Calculated properties

At the DFT (PBEsol) level, Ga7As6P in I-4m2 (remark: doubtful) shows a static dielectric constant κ of 15.5.
At the SevenNet-l3i5 (machine-learned potential) level, V5Pt in Cmmm shows an E$_f$ of -0.22 eV atom⁻¹.